DFT results

Within optB88-vdW//r2SCAN+rVV10, tetrakis(dimethylamido)zirconium adsorbed on amorphous Si3N4 with surface densities of 4.3 NH2 and 4.3 NH per nm² (lateral cell area: 1.16 nm²) (remark: not checked against measurements; one patch of a glass that a learned potential made; the slab has a lower form) is found to have a molecular adsorption energy, E(surface + molecule) − E(surface) − E(molecule) of -1.33 eV.
H2O adsorbed on a full inhibitor layer of hexafluoroacetylacetone (enol) (bound by Hhfac → C5HO2F6* + ½ H2; 2.7 per nm²) on pristine Cu(111) (lateral cell area: 1.48 nm²) was studied in r2SCAN+rVV10 (remark: this method missed its lab check on layers' densities and losses; includes a rearrangement of the surface), where its molecular adsorption energy, E(surface + molecule) − E(surface) − E(molecule) equals -0.61 eV.
Bis(cyclopentadienyl)ruthenium adsorbed on a full inhibitor layer of 3-hexyne (bound by hexyne → C6H9* + ½ H2; 2.8 per nm²), less one molecule per cell, on pristine TiN(100) (lateral cell area: 1.78 nm²) was studied in optB88-vdW//r2SCAN+rVV10 (remark: not checked against measurements), where its molecular adsorption energy, E(surface + molecule) − E(surface) − E(molecule) equals -1.04 eV.
Tricarbonyl(2,3-dimethylbutadiene)ruthenium adsorbed on a full inhibitor layer of bis(dimethylamino)dimethylsilane (bound by SiMe2(NMe2)2 + H* → SiC4H12N* + C2H7N; 2.1 per nm²) on amorphous SiO2 surface bearing 4.1 OH groups per nm² (lateral cell area: 1.45 nm²) was studied in r2SCAN+rVV10 (remark: not checked against measurements; one patch of a glass that a learned potential made; the slab has a lower form), where its molecular adsorption energy, E(surface + molecule) − E(surface) − E(molecule) equals -0.74 eV.
WF6 adsorbed on a full inhibitor layer of bis(dimethylamino)dimethylsilane (bound by SiMe2(NMe2)2 + H* → SiC4H12N* + C2H7N; 1.8 per nm²) on amorphous Al2O3 surface bearing 7.2 OH groups per nm² (lateral cell area: 1.11 nm²) was studied in r2SCAN+rVV10 (remark: not checked against measurements; one patch of a glass that a learned potential made; the slab has a lower form), where its molecular adsorption energy, E(surface + molecule) − E(surface) − E(molecule) equals -0.39 eV.
Within optB88-vdW//r2SCAN+rVV10, bis(ethylcyclopentadienyl)ruthenium adsorbed on a full inhibitor layer of butanethiol (bound by BuSH + OH* → C4H9S* + H2O; 3.3 per nm²), less one molecule per cell, on amorphous HfO2 surface bearing 6.7 OH groups per nm² (lateral cell area: 1.19 nm²) (remark: not checked against measurements; one patch of a glass that a learned potential made) is found to have a molecular adsorption energy, E(surface + molecule) − E(surface) − E(molecule) of -1.34 eV.
Within RPBE//r2SCAN+rVV10, HCOOH adsorbed on pristine Ru(0001) (lateral cell area: 1.01 nm²) (remark: not checked against measurements) is found to have a molecular adsorption energy, E(surface + molecule) − E(surface) − E(molecule) of -0.16 eV.
HfCl4 adsorbed on a full inhibitor layer of dichlorodimethylsilane (bound by SiMe2Cl2 → SiC2H6* + 2 Cl*; 2.0 per nm²) on pristine W(110) (lateral cell area: 1.48 nm²) was studied in optB88-vdW//r2SCAN+rVV10 (remark: not checked against measurements; the inhibitors move aside, over an unknown barrier), where its molecular adsorption energy, E(surface + molecule) − E(surface) − E(molecule) equals -1.15 eV.